Simulation summary

Calculations on trigonal indium gallium nitride InGaN$_{2}$ (P3m1, no. 156) (+2% uniaxial strain along [11-20]) with GFN1-xTB (tight binding) yield a mean atomic volume of 15.1 Å^3/atom.
With PET-MAD-S 1.6 (machine-learned potential), we obtain for hexagonal KGeAsF$_{2}$ (P-6m2, no. 187) (at 1.5 GPa) a mean atomic volume of 19.4 Å^3/atom.